{"formula": "Li₄Mn₃CrO₈", "sg": "C2/m, #12", "xc": "r2SCAN+U", "remark": "the magnetic order is undecided", "magnetic moment [μB/atom]": 0.00}
{"formula": "Y(BH₄)H₂", "sg": "P3̄, #147", "xc": "PBE", "crystallographic density D_x [g cm⁻³]": 2.10, "cohesive energy of the solid [eV atom⁻¹]": 3.32}
{"formula": "PbGd₄Se₃", "sg": "I4/mmm, #139", "xc": "r²SCAN", "average volume per atom [Å^3/atom]": 26.7}
{"formula": "Y₂ScH₃Te₃", "sg": "P6̄m2, #187", "xc": "r2SCAN+rVV10", "elastic shear modulus [GPa]": 56, "elastic modulus [GPa]": 135}